Computed values

With MACE-MPA-0 (machine-learned potential), we obtain for Ni₄EuSb₂ (I4/mcm) a compression modulus of 103 GPa. Calculations on Cu2Au3Ge (Cmmm) (on the lattice of Cu2Au3Sn) with PBEsol yield a compression modulus of 105 GPa. With r2SCAN+rVV10, we obtain for CdSn₂O₂I₂ (C2/m) a compression modulus of 27 GPa. Calculations on AlCdPdHf (F-43m) with MACE-MPA-0 (machine-learned potential) yield a compression modulus of 122 GPa. Calculations on Al₄NiCr₃ (P4/mmm) with PET-OMat-S (machine-learned potential) yield a compression modulus of 121 GPa. Calculations on Bi₃In₄Sb (I4mm) with HSE06 yield a compression modulus of 33 GPa. With PBEsol, we obtain for Ni2PdIn2 (P3m1) (on the lattice of Ni2CuIn2) a compression modulus of 153 GPa. With SevenNet-0 (machine-learned potential), we obtain for Sn₄Co₈CaSr (I422) a compression modulus of 82 GPa.